* Si(100)-(2×1), with one F on each dimer atom, F atom (in C5H2F6O2; bonded to C; F-C 1.33 Å; one of 3 alike) of reacted hexafluoroacetylacetone (enol) (inserted into a surface Si-Si bond), coverage 0.85 per nm²: PBEsol ΔSCF on r²SCAN+rVV10 geometries (remark: not checked against measurements; other products may be lower) F 1s binding energy shift with respect to F bonded to C in Hhfac vapor, average of 3 like atoms -0.88 eV
* clean monoclinic HfO2(-111) slab, F atom (bonded to C; one of 5 alike) of intact adsorbed hexafluoroacetylacetone (enol), 0.76 nm⁻² coverage: r²SCAN ΔSCF on r²SCAN+rVV10 geometries (remark: not checked against measurements; at best metastable, as a reacted form is lower) F 1s binding energy shift with respect to F bonded to C in Hhfac vapor, average of 5 like atoms -1.08 eV, initial-state part of the F 1s shift (relative to F bonded to C in gaseous Hhfac, a mean over 5 such atoms) -0.02 eV, final-state (screening) part of the F 1s shift (relative to F bonded to C in gaseous Hhfac, a mean over 5 such atoms) -1.06 eV
* clean monoclinic ZrO2(-111) slab, F atom (bonded to Zr of the surface) of reacted SF4 (split into F3S (on O and Zr) and F (on Zr)), 0.75 nm⁻² coverage: PBEsol ΔSCF on r²SCAN+rVV10 geometries (remark: not checked against measurements; other products may be lower) F 1s CLS relative to gas-phase SF4 (F bonded to S, averaged over 4 atoms) -4.76 eV